Computed values

| Formula | Symmetry | Case | Theory | Remark | Calculated smallest direct gap [eV] | experiment |
|---|---|---|---|---|---|---|
| Mg$_2$CdZnO$_4$ | P-4m2 | - | OFR2 | - | 1.391 | - |
| Cd3ZnSe4 | I-42m | - | TASK | - | 2.065 | - |
| CsKOsO4 | I-4 | - | r²SCAN+D3(BJ)-ATM | - | 1.821 | - |
| Cs3AgF6 | P-1 | at 4 GPa | HLE17 | doubtful: the gap is so narrow that the bands may be crossed or inverted | 0.164 | - |
| Ir$_4$P$_4$Te$_3$S | R3 | -1.5% biaxial strain in the (0001) plane | PBEsol | - | 1.377 | - |
| K$_2$Na$_2$OSe | P4mm | +1.6% biaxial strain in the (100) plane | HSE06 | - | 2.669 | - |
| AgCuAl$_2$Te$_4$ | I-4 | +2% biaxial strain in the (100) plane | HSE06 | - | 1.933 | - |
| Mg$_3$HgO$_4$ | Pmmm | - | r²SCAN0 | - | 3.873 | - |
| LaCu$_2$InO$_4$ | P-3m1 | +3% biaxial strain in the (0001) plane, other dimensions held | r2SCAN | - | 0.596 | - |
| NaScS2 | R3m | - | HSE06 | - | 3.689 | - |
| InAlPSb | Pmm2 | -3% biaxial strain in the (001) plane, other dimensions held | PBEsol | - | 0.353 | - |
| lonsdaleite Si | - | - | GW (G0W0 from r²SCAN) | - | 1.785 | Si (Fd-3m): smallest direct gap 3.4 eV (298 K, at Γ) |